Computed values

AlNbO4 (I41md) by SevenNet-0 (machine-learned potential) => V/N 10.7 Å3/atom
Lu2In4C3At6 (C2/m) by r2SCAN+D3(BJ) => V/N 26.5 Å3/atom
Sn2SiGeO8 (I-4m2, No. 119) by SevenNet-0 (machine-learned potential) => V/N 11.5 Å3/atom
GaCu2Mn (Fm-3m, No. 225) by SevenNet-0 (machine-learned potential) => V/N 13.2 Å3/atom
La2AsSb (P63/mmc) by PBEsol => V/N 31.5 Å3/atom
LaRhGa4Si2 (P4/mmm) by PET-OMat-S (machine-learned potential) => V/N 18.8 Å3/atom
HgTl2Br4 (C2/m, No. 12) by PET-MAD-S 1.6 (machine-learned potential) => V/N 34.8 Å3/atom
SnNb2Ti (F-43m, No. 216) by MACE-MPA-0 (machine-learned potential) => V/N 18.1 Å3/atom